1. GaBiCs<sub>2</sub>Br<sub>6</sub> [I4/m, #87]: r2SCAN+rVV10 shortest Bi–Br bond length 2.85 Å, shortest Ga–Br bond length 2.88 Å, shortest Cs–Br bond length 3.79 Å
2. PtLa<sub>2</sub>Si [P2<sub>1</sub>/m, #11]: r2SCAN shortest Pt–Si bond length 2.67 Å, shortest La–Pt bond length 3.11 Å, shortest La–Si bond length 3.12 Å
3. Ag<sub>3</sub>PtBa<sub>6</sub> [P2<sub>1</sub>/c, #14]: r2SCAN shortest Ba–Pt bond length 3.09 Å, shortest Ba–Ag bond length 3.29 Å
4. CeNa<sub>2</sub>SbS<sub>4</sub> [P2/m, #10]: r2SCAN shortest Sb–S bond length 2.77 Å, shortest Ce–S bond length 2.85 Å, shortest Na–S bond length 2.91 Å